[PBEsol on r2SCAN geometries] Ni2Al3 [P-3m1], W on Al's site, the lowest of the inequivalent sites, rich limits set by the pure elements or spontaneous vacancies, ignoring other compounds (remark: not checked against measurements): solution energy of W under Ni-rich conditions, relative to bulk W = 1.47 eV, solution energy of W under Al-rich conditions, relative to bulk W = 2.51 eV
[PBEsol on r2SCAN geometries] ScAl [#221], yttrium replacing aluminum (YAl), element-rich limits at μi = μi(pure element) or where a vacancy formation energy reaches zero, other compounds neglected (remark: not checked against measurements): solution energy of Y under Sc-rich conditions, relative to bulk Y = 0.79 eV, solution energy of Y under Al-rich conditions, relative to bulk Y = 1.73 eV
[PBEsol on rescaled r2SCAN geometries] tantalum hemicarbide (Ta2C) [#164], V_C–Cl complex, vacancy creation plus Cl insertion beside 6 Ta, HCl dissociating to supply Cl and give off H2, removed C at the pure element's chemical potential (remark: not checked against measurements): solution energy E_sol excluding zero-point energy = 4.81 eV, heat of solution with the ZPE correction calculated in r2SCAN = 4.84 eV
[PBEsol on r2SCAN geometries] Ta5N6 [#193], silicon interstitial (Si_i) (remark: not checked against measurements): solution energy of Si relative to bulk Si = 2.40 eV
[r²SCAN] an extra K atom in amorphous Mo2C, relaxed from the largest voids, mean over sites (remark: not checked against measurements; a learned potential made the glass): solution energy referenced to bulk K = 4.28 eV
[r²SCAN] TiAlN2 [#141], indium interstitial (In_i), ordered alloy (remark: not checked against measurements; it pushes an atom of Ti off its site): solution energy of In relative to bulk In = 12.82 eV
[PBEsol on r2SCAN geometries] RuAl [Pm-3m], Re on Ru's site, rich limits set by the pure elements or spontaneous vacancies, ignoring other compounds (remark: not checked against measurements): solution energy of Re under Ru-rich conditions, relative to bulk Re = 1.24 eV, solution energy of Re under Al-rich conditions, relative to bulk Re = -0.02 eV
[PBEsol on r2SCAN geometries] tantalum carbide (TaC) [#225], indium interstitial (In_i) (remark: not checked against measurements; it pushes an atom of C off its site): solution energy of In relative to bulk In = 12.59 eV